Computed values

Q: What does transition-state theory on optB88-vdW//r²SCAN+rVV10 give for the reaction [C4H9O3P]H* + HfCl4 → [C4H9O3P]HfCl3* + HCl at a full inhibitor layer of butylphosphonic acid (bound by BuPO3H2 + OH* → PC4H10O3* + H2O; 3.4 per nm²) on amorphous SiO2 with 4.1 OH per nm² (1.45 nm² cell, gas at 10 Pa) (remark: not checked against measurements; a chelated product may be lower; an unconfirmed saddle; one patch of a glass that a learned potential made; the slab has a lower form; with estimated vibrations)?
A: The log k_b (base 10, backward reaction, s⁻¹) at 250 °C is 11.7.

Q: What does harmonic transition-state theory on r²SCAN+rVV10//rev-vdW-DF2 give for the reaction HCl* → Cl* + H* on Mo(110) precovered with 5.3 Cl per nm² (1.12 nm² cell) (remark: the same calculation in rev-vdW-DF2 missed its lab check on clean surfaces' barriers; any barrier to entering the layer is left out; the saddle is mainly another motion than the bond's breaking)?
A: The base-10 logarithm of the reaction probability per incident gas molecule at 300 °C, if not blocked by the layer is -0.6.